{"formula": "NaLa6OsI12", "sg": "R-3", "case": "189Os Mössbauer spectrum", "xc": "r²SCAN+rVV10", "eQV_zz(Os) [mm/s]": -0.27, "EFG V_zz (Os) [×10²¹ V/m²]": -0.37, "asymmetry parameter of the electric field gradient at Os": 0.00}
{"formula": "tetragonal IrPdP", "sg": "P4/nmm", "case": "193Ir Mössbauer spectroscopy", "xc": "r2SCAN meta-GGA", "Ir quadrupole splitting [mm/s]": 0.93, "EFG V_zz (Ir) [×10²¹ V/m²]": 6.03, "asymmetry parameter of the electric field gradient at Ir": 0.00}
{"formula": "tetragonal NdSF", "sg": "P4/nmm", "case": "gadolinium dopant on a neodymium site, in the growth environment that most promotes this defect", "xc": "r²SCAN with HSE06 band edges", "ΔH_f (E_F = E_VBM + E_g/2) [eV]": 0.05}
{"formula": "Ba6NiAu2", "sg": "Pnnm", "xc": "r2SCAN meta-GGA", "EFG V_zz (Au) [×10²¹ V/m²]": 3.82, "asymmetry parameter of the electric field gradient at Au": 0.96}
{"formula": "tetragonal TiIrPdAl", "sg": "I-4m2", "case": "193Ir Mössbauer spectroscopy", "xc": "r2SCAN meta-GGA", "Ir quadrupole splitting [mm/s]": -1.68, "EFG V_zz (Ir) [×10²¹ V/m²]": -10.9, "asymmetry parameter of the electric field gradient at Ir": 0.00}
{"formula": "YZnGe", "sg": "P63/mmc", "case": "neutral Ge vacancy, Ge-rich", "xc": "r2SCAN meta-GGA", "remark": "ends as Zn on Ge's site, 4.5 Å from a vacancy of Zn", "defect formation energy [eV]": 2.08}
{"formula": "Mg2Pd5Pt", "sg": "Pbam", "xc": "r2SCAN meta-GGA", "EFG V_zz (Pt) [×10²¹ V/m²]": -8.23, "asymmetry parameter of the electric field gradient at Pt": 0.16}
{"formula": "orthorhombic KV2O4(IO3)3", "sg": "Ima2", "case": "r²SCAN-relaxed geometry", "xc": "evGW0", "calculated minimum vertical gap between the valence and conduction bands [eV]": 3.53}
{"formula": "trigonal ZnS", "sg": "P3m1", "case": "negative charge carriers (e⁻)", "xc": "r²SCAN + spin-orbit coupling", "absolute Seebeck coefficient S(T = 300 K) at doping level N = 1e+18 cm⁻³ [uV/K]": -288, "absolute Seebeck coefficient S(T = 300 K) at doping level N = 1e+19 cm⁻³ [uV/K]": -116, "absolute Seebeck coefficient S(T = 300 K) at doping level N = 1e+20 cm⁻³ [uV/K]": -31}
{"formula": "tetragonal Ca2Ir3AuGe4", "sg": "P-4m2", "xc": "r2SCAN meta-GGA", "EFG V_zz (Au) [×10²¹ V/m²]": 15.1, "asymmetry parameter of the electric field gradient at Au": 0.00}
{"formula": "2H-MoTe2", "sg": "P63/mmc", "case": "Te on Mo's site, in the growth that favours it most", "xc": "r²SCAN+rVV10 with HSE06 band edges", "ΔH_f (E_F = E_VBM + E_g/2) [eV]": 2.95}
{"formula": "CaTiIr2Al", "sg": "I-4m2", "xc": "r2SCAN meta-GGA", "EFG V_zz (Ir) [×10²¹ V/m²]": -22.3, "asymmetry parameter of the electric field gradient at Ir": 0.71, "magnitude of e²qQ/h at the Ir site [MHz]": 439, "highest Ir NQR frequency [MHz]": 237}